Calculated properties

| Crystal | Space group | Case | Functional | Remark | Result |
|---|---|---|---|---|---|
| gaseous Rh(O2CH)3 | - | name: tris(formato)rhodium | G0W0@ωB97X-D3(BJ)//ωB97X-D3(BJ) | not checked against measurements | binding energy of occupied level 7 counted down from the HOMO, degenerate levels counted once 13.7 eV; binding energy of occupied level 8 counted down from the HOMO, degenerate levels counted once 15.5 eV; binding energy of occupied level 9 counted down from the HOMO, degenerate levels counted once 16.1 eV; binding energy of occupied level 10 counted down from the HOMO, degenerate levels counted once 16.7 eV; binding energy of occupied level 11 counted down from the HOMO, degenerate levels counted once 17.1 eV; binding energy of occupied level 12 counted down from the HOMO, degenerate levels counted once 17.6 eV |
| half a monolayer of O in threefold-hollow sites on Mo(110), 2×1 | - | band of the rock of CH3 bonded to N (the highest in wavenumber of 4 such; one mode per cell) at the reacting site after the step SiMe3(NMe2) → SiMe3* + NMe2*, cell area 1.1 nm² | r²SCAN+rVV10 | not checked against measurements; the product may have lower forms | surface-normal component of the infrared intensity per cell 2.1 km/mol |
| reaction AlH3(N(CH3)3)* → AlH3* + N(CH3)3* on Al-terminated Al3Ti(110) precovered with 3.6 N(CH3)2 per nm² | - | surface cell area 1.4 nm² | harmonic transition-state theory on RPBE//rev-vdW-DF2 | an adsorbed state may be short-lived; it may split as it lands; getting through the layer probably has a higher barrier; no saddle, as the path falls straight to the products; may be too fast, as any rise to the separated fragments isn't counted; the reactant is unbound in this method, so this means little | log₁₀ of the forward rate constant kf (s⁻¹) at 200 °C 4.9; log₁₀ of the forward rate constant kf (s⁻¹) at 300 °C 5.9; log₁₀ of the forward rate constant kf (s⁻¹) at 400 °C 6.6 |
| monoclinic zirconia | P2₁/c | Ti-N pair (Ti(Zr)–N(O)), charge 0, spin 1/2, on the O site with 3 Zr at a mean 2.09 Å, about C1 symmetry, nucleus: Zr with 6 O at 2.05 to 2.25 Å and 1 N at 2.18 Å, 2.18 Å from the atom with the most spin | r²SCAN on HSE06 geometries | not checked against measurements; this charge is never the stable one | e²qQ/h (⁹¹Zr) -26.1 MHz |
| amorphous Ga-Zn oxide (Ga:Zn = 1:2) | - | O atom (bonded to 3 Ga and 1 Zn; 2.91 Å from the defect) at an O vacancy (charge +2; the missing O was bonded to 2 Ga and 1 Zn; nearest metals Zn at 2.8 Å, Ga at 2.9 Å, Ga at 3.0 Å, Zn at 3.0 Å and Ga at 3.3 Å) | LAK on r²SCAN geometries | such values missed their lab check; a learned potential made the glass; includes a lasting rearrangement of the glass | ¹⁷O C_Q -1.98 MHz |
| single antimony atom on the (100) face of rhodium | - | - | r²SCAN+rVV10 | this method missed its lab check on barriers; the program warned about an electronic state | Ea for hopping along the fast-diffusion direction 1.065 eV; surface exchange barrier 1.601 eV |
| Co substituting for Al at the Σ9 (221)[1-10] symmetric tilt grain boundary in CsCl-type RuAl | - | one solute atom per 0.80 nm² | PBEsol | not checked against measurements; the fracture surfaces are metastable | solute-induced change in the work of separation per solute atom in the Rice-Wang model, solute staying where cleavage leaves it (negative = embrittling) 0.41 eV |
| CH₃CH(CH₃)NH₂ on the Al-terminated (101̄1) surface of Ni₂Al₃ | - | - | optB88-vdW//rev-vdW-DF2 | the same calculation in rev-vdW-DF2 missed its lab check on binding energies | adsorption Gibbs free energy ΔG_ads(T, p) at T = 200 °C and p = 10 Pa, harmonic approximation -0.10 eV; adsorption Gibbs free energy ΔG_ads(T, p) at T = 300 °C and p = 10 Pa, harmonic approximation 0.16 eV; adsorption Gibbs free energy ΔG_ads(T, p) at T = 400 °C and p = 10 Pa, harmonic approximation 0.41 eV |